First-principles data

HSE06 predicts that trigonal NaCoCrF₆ [No. 163] has a computed smallest direct gap of 5.22 eV.
HSE06 gives monoclinic RbAsS₃ [No. 4] a computed smallest direct gap of 2.74 eV and a computed Eg (with SOC) of 2.70 eV.
r2SCAN+rVV10 predicts that orthorhombic Cs₂PtBr₃Cl [No. 38] has a computed smallest direct gap of 2.01 eV and a computed Eg (with SOC) of 1.71 eV.
HSE06 gives orthorhombic K₂Pd₃S₄ [No. 70] a computed smallest direct gap of 2.30 eV and a computed Eg (with SOC) of 2.19 eV.
HSE06 gives monoclinic Rb₃GdF₆ [No. 12] a computed smallest direct gap of 7.84 eV.
HSE06 gives rhombohedral GaAl₂VO₆ [No. 146] a computed smallest direct gap of 3.38 eV.
HSE06 gives cubic Fr₂LiTlF₆ [No. 225] a computed smallest direct gap of 5.16 eV, a computed Eg (with SOC) of 4.50 eV and a computed minimum direct band gap with spin-orbit coupling of 4.50 eV.
HSE06 gives monoclinic Fr₂Ga₂As₂O [No. 12] a computed smallest direct gap of 1.63 eV, a computed Eg (with SOC) of 1.48 eV and a computed minimum direct band gap with spin-orbit coupling of 1.52 eV.